compound & symmetry & case & theory & remark & electron affinity [eV] \\
\hline
Mg2CdTe3 & Cc & (010) surface, ending in MgCdTe2 over Mg2Te2, from the bulk band edges & hybrid DFT (HSE06) & - & 3.52 \\
(001) perovskite VSmO3 surface & - & outermost layer 2 O, subsurface O, from the bulk band edges & r2SCAN+U & 4f levels left out & 2.74 \\